AsSbSe₂Te in R3m by PBE+D3(BJ) (remark: doubtful: the gap is so narrow that the bands may be inverted) => hole effective mass (harmonic mean over directions) 0.117 mₑ